Calculated properties

Formula & Symmetry & Case & Theory & Remark & Result \\
\hline
Hf$_{3}$AuCu$_{2}$Zn$_{3}$ & P31m, No. 157 & Sc substituting for Hf (Sc$_\text{Hf}$), 1/9 substitution & DFT (PBEsol) & - & N(E) within ~0.4 eV of E$_{F}$ 0.607 states/eV per atom \\
Rb$_{2}$GeBr$_{2}$I$_{2}$ & I4/mmm, No. 139 & - & hybrid DFT (HSE06) & - & formation energy from the elements -1.28 eV atom⁻¹ \\
Ta7BiGa4C4 & Cm & close pair & DFT (PBEsol) & - & d$_{min}$(Bi–Bi) 3.104 angstrom \\
Mn$_{4}$AlSnC$_{2}$ & P-6m2, No. 187 & neutral Al vacancy (V$_\text{Al}$), cell size N$_{atoms}$ = 32 & HISS & not the ground state; doubtful & total spin magnetic moment of the cell 51.68 μB \\